Formula; Symmetry; Theory; Result; measured
P (phosphorus); I4/mmm, #139; optB86b-vdW; "density 3.32 g/cm³; energy above competing phases 195 meV/atom; states at Fermi level 0.47 per eV per atom"; P (cubic P4, I-43m): density 1820 kg/m³ (298 K)
Ba3WB2O9; Cm, #8; r2SCAN; "density 5.91 g/cm³; cohesive energy 6.37 eV/atom"; -
Ge2SbTe2; Cm, #8; r²SCAN+D4; "density 6.06 g/cm³; energy above competing phases 61 meV/atom"; -
Cu2CoMnS4; I-4, #82; r2SCAN; "density 4.27 g/cm³; energy above competing phases 47 meV/atom; cohesive energy 3.99 eV/atom; states at Fermi level 0.44 per eV per atom"; -
Cs2O (cesium oxide); Pnma, #62; r²SCAN+rVV10; "density 4.84 g/cm³; energy above competing phases 36 meV/atom; cohesive energy 2.63 eV/atom"; Cs2O (R-3m): density 4.65 g/cm³, cohesive energy 2.58 eV per atom (heats of formation)
CsMnBrCl3; R3; r²SCAN+U+rVV10; "density 3.39 g/cm³; energy above competing phases 98 meV/atom"; -
LiAlSn5; Imm2; r2SCAN; "density 5.04 g/cm³; energy above competing phases 12 meV/atom; cohesive energy 3.15 eV/atom"; -
YScPt2; P6_3/mmc, #194; r2SCAN; "density 10.71 g/cm³; energy above competing phases 69 meV/atom; cohesive energy 6.14 eV/atom; states at Fermi level 0.79 per eV per atom"; -
KSr2SbI2; P-3m1, #164; r2SCAN; "density 3.94 g/cm³; energy above competing phases 1 meV/atom; cohesive energy 3.21 eV/atom"; -
La2Ni2O5; P4_2/m, #84; PBE; "density 6.56 g/cm³; energy above competing phases 5 meV/atom; cohesive energy 6.00 eV/atom"; -
WTe2; Pmn21; r²SCAN+rVV10; "density 9.23 g/cm³; energy above competing phases -72 meV/atom; cohesive energy 4.58 eV/atom; states at Fermi level 0.13 per eV per atom"; density 9.43 g/cm³
MgZrF6; Cmcm; r2SCAN; "density 2.75 g/cm³; cohesive energy 5.51 eV/atom"; -
K2NaIF2; Pnma, #62; r2SCAN; "density 3.11 g/cm³; energy above competing phases 152 meV/atom; cohesive energy 3.34 eV/atom"; -
Ge2SiO6; C2; r²SCAN+rVV10; "density 3.86 g/cm³; energy above competing phases 77 meV/atom; cohesive energy 5.55 eV/atom"; -
Ba2MnSbO6; R-3m; r²SCAN+U; "density 6.25 g/cm³; energy above competing phases 12 meV/atom"; -
Nb2VCAs; Cmcm; r2SCAN; "density 7.68 g/cm³; energy above competing phases 3 meV/atom; cohesive energy 6.28 eV/atom; states at Fermi level 0.53 per eV per atom"; -
AgNiF4; P-1, #2; PBE; "density 4.80 g/cm³; energy above competing phases 29 meV/atom; cohesive energy 3.39 eV/atom; states at Fermi level 0.45 per eV per atom"; -
PbBiO2I (lead bismuth oxyiodide); P4/mmm, #123; r²SCAN+rVV10; "density 8.65 g/cm³; energy above competing phases -46 meV/atom; cohesive energy 3.81 eV/atom"; -
RaTiO3; C2221; r2SCAN; "density 7.43 g/cm³; energy above competing phases -26 meV/atom; cohesive energy 6.23 eV/atom"; -
Ba2SrMoO6; P2_1/c, #14; r2SCAN; "density 5.83 g/cm³; cohesive energy 5.72 eV/atom"; -
BiOF; P-62m; r2SCAN; "density 9.79 g/cm³; energy above competing phases 194 meV/atom; cohesive energy 3.75 eV/atom"; BiOF (zavaritskite, P4/nmm): density 9.21 g/cm³ (from X-ray cell)
Li3AuO3; P4_2/mnm, #136; r2SCAN; "density 5.98 g/cm³; energy above competing phases -22 meV/atom; cohesive energy 3.89 eV/atom"; density 5.93 g/cm³ (powder, from unit cell)
YbPb; P4/mmm, #123; r2SCAN; "density 11.15 g/cm³; energy above competing phases -18 meV/atom; cohesive energy 3.06 eV/atom; states at Fermi level 0.65 per eV per atom"; -
Ca7Sb3ON; Cmmm, #65; r²SCAN+rVV10; "density 3.86 g/cm³; energy above competing phases 6 meV/atom; cohesive energy 4.27 eV/atom"; -
Mg5Ir2Pt; I4/mcm, #140; r2SCAN; "density 8.12 g/cm³; energy above competing phases 95 meV/atom; cohesive energy 3.97 eV/atom; states at Fermi level 0.34 per eV per atom"; -
UO2Cl2 (uranyl chloride); R-3, #148; r²SCAN+U; "density 4.14 g/cm³; energy above competing phases 42 meV/atom"; UO2Cl2 (Pnma): density 5.28 g/cm³
Gd5Cr3O12; P-1, #2; r²SCAN+U; "density 7.75 g/cm³; energy above competing phases 78 meV/atom"; -
Cs2TeAt6; Fm-3m; r2SCAN; "density 6.10 g/cm³; energy above competing phases -36 meV/atom"; -
KLiMn2O4; Pmn21; r²SCAN+U+rVV10; density 4.10 g/cm³; -
Na2Rh3As; R-3m; r²SCAN+rVV10; "density 7.30 g/cm³; energy above competing phases 188 meV/atom; cohesive energy 3.94 eV/atom; states at Fermi level 0.59 per eV per atom"; -
TiNi4Si; Cmmm, #65; r2SCAN; "density 7.22 g/cm³; energy above competing phases 135 meV/atom; cohesive energy 5.09 eV/atom; states at Fermi level 0.70 per eV per atom"; -
Fe3Sb; P63/mmc; r2SCAN; "density 8.36 g/cm³; energy above competing phases 72 meV/atom; cohesive energy 4.06 eV/atom; states at Fermi level 0.46 per eV per atom"; -